Calculated properties

1. Ga(C3H4N2)(OH)(H2O)4²⁺ (aq), octahedral, singlet, ligand bound by 1 ring N, protonated at ring N; ligand, in any protonation state: imidazole: ωB97M-V/SMD//B3LYP-D4 with no outer waters Ga-N(ring) bond order (Wiberg) 0.49, Wiberg bond index (WBI) between Ga and the hydroxo ligand 0.67, WBI for the Ga–O_water bond 0.34